Computed values

Σ3 (55-1)/(117)[1-10] asymmetric tilt grain boundary in fcc Rh by DFT (PBEsol) (remark: not checked against measurements) -> W_sep 4.68 J/m^2
bcc-Ta Σ17(410) STGB ([001] tilt axis) by DFT (r2SCAN) (remark: not checked against measurements) -> W_sep 4.06 J/m^2
the Σ25 (430)[001] symmetric tilt grain boundary in bcc Nb by RPBE (remark: not checked against measurements; the work of separation may be too high; may not be converged; may depend on the cell's size) -> W_sep 3.35 J/m^2
Ir/Ir via interface, fcc (111) on both sides, with 6.9 Cl atoms/nm² at the interface, listed from the bottom up, close-packed rows parallel, the two leads aligned by DFT (r2SCAN) (remark: this method missed its lab check; an idealized interface) -> W_sep at the weakest cut 1.52 J/m^2
Σ25 (430)[001] symmetric tilt grain boundary in CsCl-type RhAl by DFT (r2SCAN) (remark: not checked against measurements; may depend on the cell's size) -> W_sep 2.86 J/m^2
Σ49 (9-14)[11-2] symmetric tilt grain boundary in bcc Mo by RPBE (remark: not checked against measurements) -> W_sep 3.77 J/m^2
Σ7 (111) twist grain boundary in fcc Ag by DFT (r2SCAN) (remark: not checked against measurements) -> W_sep 1.63 J/m^2
Σ67 (337)[1-10] symmetric tilt grain boundary in fluorite NiSi2 by DFT (r2SCAN) (remark: not checked against measurements; a lower structure may exist; may depend on the cell's size) -> W_sep 2.04 J/m^2
[1-100]-tilt (22-45) symmetric grain boundary in hexagonal close-packed ruthenium by DFT (r2SCAN) (remark: not checked against measurements) -> W_sep 4.97 J/m^2
the (113) twin boundary in C54 TiSi2, with a the shortest axis and c the longest by RPBE (remark: not checked against measurements) -> W_sep 2.44 J/m^2
[1-100]-tilt (11-27) symmetric grain boundary in hexagonal close-packed rhenium by RPBE (remark: not checked against measurements; may depend on the cell's size) -> W_sep 4.70 J/m^2
Σ27 (115)[1-10] symmetric tilt grain boundary in rock-salt HfN by RPBE (remark: not checked against measurements) -> W_sep 1.63 J/m^2
the fcc Cu(111) / 7.5 F atoms per nm² / fcc Cu(111) junction, listed from the bottom up, close-packed rows parallel, the two leads twinned by RPBE (remark: the same calculation in r2SCAN missed its lab check; an idealized interface; the parted faces rebuild) -> W_sep at the weakest cut 0.62 J/m^2
Σ9 (552)/(-1-12)[1-10] asymmetric tilt grain boundary in bcc Fe by DFT (r2SCAN) (remark: not checked against measurements; r2SCAN probably overstates its magnetism) -> W_sep 3.99 J/m^2
the FeB-type TiSi(010) / 7.7 O atoms per nm² / FeB-type TiSi(010) junction, listed from the bottom up, close-packed rows parallel by DFT (r2SCAN) (remark: this method missed its lab check; an idealized interface; the parted faces rebuild; it has moments that may be an artifact) -> W_sep at the weakest cut 2.07 J/m^2
Σ15 (5-12)[11-2] symmetric tilt grain boundary in diamond-cubic C by hybrid DFT (HSE06) (remark: not checked against measurements; a lower structure may exist) -> W_sep 6.40 J/m^2